## rock-salt GeC
LDA results
remark: doubtful: it includes the strain energy of another functional's geometry
energy per atom referenced to the R3m structure: 819.4 meV atom⁻¹